DFT results

Compound; System; Theory; Remark; Thermochemical threshold energy at 0 K [eV]
gas-phase dissociative electron attachment e⁻ + BMe2(PH3) → BMe2⁻ + PH3; -; PBE0-D3(BJ)//ωB97X-D3(BJ); not checked against measurements; 1.18
gas-phase dissociative ionization e⁻ + BCl2(NHtBu) → BCl(NHtBu) + Cl⁺ + 2 e⁻; -; B2GP-PLYP-D3(BJ)//ωB97X-D3(BJ); not checked against measurements; 17.93
the gas-phase dissociative ionization e⁻ + TaOF3 → TaF3 + O⁺ + 2 e⁻; -; CCSD(T)//ωB97X-D3(BJ); not checked against measurements; 21.44
dissociative ionization of gaseous CoOI₂ into CoOI + I⁺ + 2 e⁻ by electron impact; -; r²SCAN-D4//ωB97X-D3(BJ); "not checked against measurements; includes a large, rough spin-orbit shift; a ground state's spin is unsure; an electronic state is unsure"; 11.27
gas-phase dissociative electron attachment e⁻ + PhEt → CH2Ph + CH3⁻; parent molecule: ethylbenzene; B2GP-PLYP-D3(BJ)//ωB97X-D3(BJ); "not checked against measurements; spin-contaminated"; 3.40
the gas-phase ion-pair formation e⁻ + ICN → CI⁻ + N⁺ + e⁻; parent molecule: cyanogen iodide; ωB97M-V//ωB97X-D3(BJ); not checked against measurements; 21.16
gas-phase dissociative ionization e⁻ + TaF5(NHMe2) → TaF5 + HNMe2⁺ + 2 e⁻; -; PBE0-D3(BJ)//ωB97X-D3(BJ); not checked against measurements; 9.48
the gas-phase ion-pair formation e⁻ + disilazane → SiH3NHSiH2⁺ + H⁻ + e⁻; -; ωB97M-V//ωB97X-D3(BJ); not checked against measurements; 9.63
the gas-phase dissociative ionization e⁻ + BCl2(OSiH3) → BCl(OSiH3)⁺ + Cl + 2 e⁻; -; PBE0-D3(BJ)//ωB97X-D3(BJ); not checked against measurements; 11.55
gas-phase dissociative ionization e⁻ + AsEt → As + C2H5⁺ + 2 e⁻; -; PBE0-D3(BJ)//ωB97X-D3(BJ); not checked against measurements; 10.43
gas-phase dissociative ionization e⁻ + (SiMeCl2)2 → CH3SiClSiCl2CH3 + Cl⁺ + 2 e⁻; parent molecule: 1,1,2,2-tetrachloro-1,2-dimethyldisilane; PBE0-D3(BJ)//ωB97X-D3(BJ); not checked against measurements; 17.59
the gas-phase dissociative electron attachment e⁻ + InMe(hfac) → InMe + hfac⁻; hfac: hexafluoroacetylacetonato; B2GP-PLYP-D3(BJ)//ωB97X-D3(BJ); not checked against measurements; -1.29
the gas-phase dissociative electron attachment e⁻ + SbEtCl2 → SbEtCl⁻ + Cl; -; B2GP-PLYP-D3(BJ)//ωB97X-D3(BJ); not checked against measurements; 2.05
gas-phase ion-pair formation e⁻ + AlMe3(NHMe2) → AlMe2(NHMe2)⁺ + CH3⁻ + e⁻; -; B2GP-PLYP-D3(BJ)//ωB97X-D3(BJ); not checked against measurements; 8.32
H⁻ production by DEA to gas-phase TeHBr with TeBr as the neutral fragment; -; CCSD(T)//ωB97X-D3(BJ); not checked against measurements; 1.83
gas-phase dissociative electron attachment e⁻ + InMe3(C2H4) → InMe2(C2H4)⁻ + CH3; -; B2GP-PLYP-D3(BJ)//ωB97X-D3(BJ); not checked against measurements; 1.82
gas-phase dissociative electron attachment e⁻ + AlCl(NHtBu) → Al(NHtBu) + Cl⁻; -; r²SCAN-D4//ωB97X-D3(BJ); not checked against measurements; 0.10
dissociative ionization of gaseous VO₂Cl into VO₂ + Cl⁺ + 2 e⁻ by electron impact; -; r²SCAN-D4//ωB97X-D3(BJ); not checked against measurements; 17.50
dissociative electron attachment to gas-phase NbO₂(OH) forming OH⁻ and NbO₂; -; B2GP-PLYP-D3(BJ)//ωB97X-D3(BJ); not checked against measurements; 3.14
the gas-phase dissociative electron attachment e⁻ + GaMe3(CO) → GaMe3⁻ + CO; -; CCSD(T)//ωB97X-D3(BJ); not checked against measurements; 0.28
reaction GeBr₃I(g) + e⁻ → GeBr₂I⁻(g) + Br(g); -; ωB97M-V//ωB97X-D3(BJ); not checked against measurements; -0.92
gas-phase dissociative ionization e⁻ + BCl2(NEtMe) → BCl(NEtMe) + Cl⁺ + 2 e⁻; -; PBE0-D3(BJ)//ωB97X-D3(BJ); not checked against measurements; 18.04
gas-phase ion-pair formation e⁻ + C5F10O → i-C3F7⁻ + CF3CO⁺ + e⁻; parent molecule: perfluoro(3-methyl-2-butanone); B2GP-PLYP-D3(BJ)//ωB97X-D3(BJ); not checked against measurements; 9.29
O⁻ production by DEA to gas-phase TaO(OH) with Ta(OH) as the neutral fragment; -; r²SCAN-D4//ωB97X-D3(BJ); not checked against measurements; 7.05